DFT results

gas-phase reaction GaMe2F → GaMe2 + F by PBE0-D3(BJ) -> reactant Ga-F distance to the leaving group 1.770 angstrom, total Wiberg-Mayer bond index to the leaving ligand 0.67, relaxed force constant (1/compliance constant) of the scissile bond 357 N/m, net Bader charge on the leaving group in the reactant -0.76 e, De to unrelaxed fragments 569 kJ mol⁻¹
gas-phase reaction GaH2F → GaH2 + F by PBE0-D3(BJ) -> reactant Ga-F distance to the leaving group 1.752 angstrom, total Wiberg-Mayer bond index to the leaving ligand 0.70, relaxed force constant (1/compliance constant) of the scissile bond 393 N/m, net Bader charge on the leaving group in the reactant -0.74 e, De to unrelaxed fragments 554 kJ mol⁻¹